In5CPN3 (space group Cm) by vdW-DF-cx (remark: doubtful: it includes the strain energy of another functional's geometry) => energy of mixing ΔE$_{mix}$ (reference states: In$_{5}$CN$_{4}$ and In$_{5}$CP$_{4}$, both in space group I4/m) 89.51 meV/atom